Calculated properties

At the transition-state theory on PBE0-D3(BJ) on r2SCAN+rVV10 geometries level, one NH3 molecule in non-crystalline TiSi₂O₆ (remark: not checked against measurements; a learned potential made the glass; may hold only below about 10^-7 Pa; uncertain by an order of magnitude or more; a real film may be far more permeable; in some cells one of the path's saddles is unconfirmed, so the barrier may be too low, or a lower path may be missing, or counted from a lower form of the glass) shows a log₁₀[P/(mol m⁻¹ s⁻¹ Pa⁻¹)] for the dilute gas at 25 °C, 5-cell median of -23.3.
According to B3LYP-D4/C-PCM, the first intermediate in the aqueous cleavage of the Ge-Ge bond of Ge(OH)2-Ge on an edge of a ten-atom cage cut from germanium and capped with H, as on a (100) face (a cluster model of germanium) by F⁻ (3 further explicit waters, etchant at 1 mol/L, associative path; at this point: adduct) has a Ge–Ge distance to the leaving group of 2.452 Å, a new-bond length d(Ge–F) of 2.162 Å and an angle θ between the newly formed bond and the bond to the leaving group (LG) of 88 deg.
According to HSE06 ΔSCF, a Zn atom (bonded to 4 O at 1.98 to 2.17 Å and 1 F at 2.19 Å; bonded to the added F; 7.0 Å into the amorphous InGaZnO4 from the other interface) at an O vacancy with added F (charge +1; 6.3 Å into the amorphous InGaZnO4 from the interface) in a stack of amorphous InGaZnO₄ capped with amorphous Al₂O₃ (remark: atoms' shifts narrowly missed their lab check; one small model of the interface) has a Zn 2p core-level shift with respect to the mean binding energy in the interior of a-InGaZnO₄ without the defect of 0.87 eV.
At the RPBE on r2SCAN geometries level, Cd diffusion via vacancies in Al₂Au (No. 225) (Al sublattice, paired with V_Al, rich limits at the elemental references or the onset of spontaneous vacancy formation, other compounds not considered) (remark: the same calculation in r2SCAN missed its lab check; diffusion in real samples may be far faster) shows an Au-rich activation energy for diffusion via equilibrium vacancies of 1.67 eV and an Al-rich activation energy for diffusion via equilibrium vacancies of 2.30 eV.
At the r2SCAN + T-matrix and Boltzmann transport level, a K atom occupying a Si lattice site in 4H-SiC (No. 186) (4H polytype, quasi-cubic Si site, q = +1, spin moment 2 μ_B, without phonon-carrier scattering, isotropic average) (remark: this method missed its lab check on dopants that give free carriers; the defect's scattering is probably a little low; leaves out scattering by the defect's spin or reorientation) shows a phonon thermal conductivity at 300 K and a defect density of 1 × 10¹⁷ cm⁻³ of 425 W/(m K), a lattice thermal conductivity at 300 K for a defect concentration of 1 × 10¹⁸ cm⁻³ of 399 W/(m K), a κ_lat(300 K) at a defect concentration of 1×10¹⁹ cm⁻³ of 311 W/(m K) and a lattice thermal conductivity (LTC) with 1 × 10^20 defects/cm^3 at T = 300 K of 162 W/(m K).
According to r²SCAN, a Zn atom (bonded to 5 O; 3.20 Å from the defect) at an O vacancy holding one H (charge -1; as H on metal; the missing O was bonded to 2 In and 1 Zn; nearest metals In at 1.8 Å, In at 1.9 Å, Zn at 2.2 Å, Ga at 2.8 Å and Ga at 3.0 Å) in amorphous InGaZnO₄ (a-InGaZnO₄) (remark: such values missed their lab check; a learned potential made the glass; the structure isn't a minimum in HSE06; it may ionize in a larger cell; metals trap two of the electrons, and in HSE06 such forms are almost never as stable as charge +1) has an electric quadrupole interaction constant C_Q(⁶⁷Zn) of 24.8 MHz and an EFG asymmetry parameter η of 0.18.
At the r2SCAN+rVV10 level, the etch step (*As)2(*AsCl)InCl → the surface without it + InCl(g) (InCl leaving; once the site has reacted with 1 Cl2) on unpassivated InAs(110) surface (cell area 1.57 nm²) (remark: it's only for a move to another site; other bonds change too; the saddle covers only part of the step; the saddle may be that of another motion) shows a ZPE correction to the activation energy of -0.04 eV.
According to HISS, Pd on Mg's site in MgO (Fm-3m) (net spin 0 μB at charge +2 and 1 μB at charge +1) (remark: this method missed its lab check) has a (+2/+1) defect level above the top of the valence band of 2.11 eV and a (+2/+1) defect level below the bottom of the conduction band of 5.70 eV.